Computed values

Q: What does LDA (VWN)+U give for NaCrO2 (space group C2/m)?
A: The largest local magnetic moment (spin contribution) is 2.641 μB.

Task: estimate the r²SCAN result for ScYN2 (space group P4/mmm).
Answer: elastic tensor component C13 94.93 GPa, elastic tensor component C33 371.9 GPa, elastic tensor component C44 147.8 GPa, isotropic Poisson ratio (VRH) 0.195, vL (polycrystal) 8.580 km s⁻¹ and transverse elastic wave velocity in the polycrystal 5.283 km s⁻¹

Q: What does PBE+D3(BJ) give for NaAlSi (space group P4/nmm) (on the lattice of NaAlGe) (remark: doubtful)?
A: The near-Fermi-level density of states (DOS, window half-width ≈ 0.2 eV) is 0.131 states/eV per atom.

Task: estimate the PET-OMat-S (machine-learned potential) result for Ti2WAl9 (space group P4/mmm).
Answer: bulk elastic modulus 108 GPa

Task: estimate the MACE-MPA-0 (machine-learned potential) result for ZrSi5N8 (space group Pm).
Answer: cell volume per atom 11.6 Å³ per atom

Q: What does MACE-MPA-0 (machine-learned potential) give for ScBiAl2O6 (space group R3) (-0.8% uniaxial strain along [0001])?
A: The E(ε) − E(0) is 0.421 meV per atom and the axial stress under uniaxial loading (tensile positive) is -1.576 GPa.

Task: estimate the rVV10 result for Pb2SiN2Cl2 (space group C2/m) (at 6 GPa).
Answer: cell volume per atom 18.8 Å³ per atom

Q: What does GGA-PBEsol give for BiCuSeO (space group P4/nmm) (at 2.5 GPa)?
A: The lowest zone-center optical phonon frequency (negative if imaginary) is 59.90 cm-1.

Q: What does PET-OMAD-S (machine-learned potential) give for PtInAl (space group F-43m)?
A: The lowest zone-center optical phonon frequency (negative if imaginary) is 163.1 cm-1.

Task: estimate the AM05 result for Cu3In2AlO6 (space group C2/m) (at 6 GPa) (remark: doubtful).
Answer: hole effective mass mh* harmonically averaged over directions 2.508 m0

Task: estimate the SevenNet-l3i5 (machine-learned potential) result for VMo2C3 (space group P-6m2) (remark: without LO-TO splitting).
Answer: highest optical phonon frequency at Γ 746 cm-1

Q: What does PBE0@PBE give for BaAlGeH (space group P3m1)?
A: The calculated energy band gap is 1.69 eV.

Task: estimate the LDA result for NaMoS3 (space group Pm-3m) (at 1.5 GPa) (remark: without LO-TO splitting).
Answer: highest optical phonon frequency at Γ 390 cm-1

Q: What does RPBE give for CoNiSn2 (space group Pnnm)?
A: The near-Fermi-level density of states (DOS, window half-width ≈ 0.2 eV) is 0.615 states/eV per atom.

Q: What does PET-OMat-S (machine-learned potential) give for NbSiC2 (space group P6_3mc)?
A: The Hill-averaged shear modulus GH is 82.73 GPa, the Young's modulus E in the Hill approximation is 216.1 GPa, the elastic tensor component C11 is 323.5 GPa, the elastic tensor component C12 is 113.0 GPa, the elastic tensor component C13 is 109.2 GPa and the elastic tensor component C33 is 361.9 GPa.

Task: estimate the MEAM (force field) result for CrFe2 (space group Fmmm) (remark: not the ground state).
Answer: cell volume per atom 11.8 Å³ per atom